First-principles data

At the HSE06 level, the (110) surface plane of Fe-Pt-Ni compound Fe5Pt4Ni [Pmmm] (film thickness 8.6 Å) (remark: doubtful: it includes the strain energy of another functional's geometry) shows an E_surf of 1.73 J/m2.
At the WC level, Hg substituting for In (12-fold site) in In2Au2Sn3 [I4mm] (1 in 10) shows an electronic density of states near the Fermi level (within about 0.4 eV) of 0.393 states/eV per atom.
According to SCAN0, In6Al2Sb5PAs2 [Imm2] (remark: doubtful: it includes the strain energy of another functional's geometry) has an energy relative to the composition-weighted average of In3AlP3As and In3AlSb3As in their Amm2 forms of 22.01 meV per atom.
According to r2SCAN, the V-Fe-Ni-Pt compound V2Fe4Ni5Pt [I4mm] has an electronic density of states near the Fermi level (within about 0.4 eV) of 0.693 states/eV per atom, a degree of spin polarisation around E_F of -21.97 % and a maximum spin magnetic moment on a single atom of 2.895 μ_B.
At the PET-MAD-S 1.6 (machine-learned potential) level, Hf2TiMoSi2 (hafnium titanium molybdenum silicide) [P2_1/m] shows an atomic volume of 16.8 Å3/atom.
According to PBEsol, a tellurium-for-sulfur substitution (Te_S) in La8P3NS3 [R-3m] (site fraction 1/6) has an electronic density of states near the Fermi level (within about 0.4 eV) of 0.614 states/eV per atom.
According to r2SCAN, the In-Sn-Bi compound InSnBi [F-43m] has an electronic density of states near the Fermi level (within about 0.2 eV) of 0.373 states/eV per atom and a mean Fermi velocity ⟨v_F⟩ of 6.985 10⁵ m/s.
According to MACE-MPA-0 (machine-learned potential), the (10-10) surface of CaCuBi [P63mc] (4.0 Å film) has an E_surf of 0.64 J/m2.
At the LDA level, Mg substituting for Zn in CrRu2Zn [P4/mmm] (25% Mg) shows an electronic density of states near the Fermi level (within about 0.4 eV) of 0.865 states/eV per atom.
At the r2SCAN level, K3Ag5F8 [Amm2] shows a formation energy of -1.79 eV per atom.
According to LDA, ordered Sn0.1875Ge0.0625Si0.75 [Cm] has an electronic density of states near the Fermi level (within about 0.4 eV) of 0.131 states/eV per atom.
At the MACE-MPA-0 (machine-learned potential) level, BaSrZrTaO6 [F-43m] shows a formation energy of -3.19 eV per atom.
According to HSE06, the (100) surface plane of In3Al2As4Sb [Imm2] (film thickness 8.5 Å) has an ionization potential (IP) of 5.30 eV.
According to PBEsol, the Zr-Ti-Pt-Ni compound Zr5TiPt4Ni2 [Pm] (remark: doubtful: the cell and its end members may not have kept one structure) has an energy relative to the composition-weighted average of Ti3Pt2Ni and Zr3Pt2Ni in their P21/m forms of 8.927 meV per atom.
According to r2SCAN, a ruthenium-for-niobium substitution (Ru_Nb) in ferroelectric lithium metaniobate [R3c] (site fraction 1/8) has a net spin magnetic moment per cell of 3 μ_B.
According to HSE06, As substituting for Ge (site 6 of 6) in SnSi6CGe6 [Cm] (1 in 18) has a substitution energy of -0.22 eV.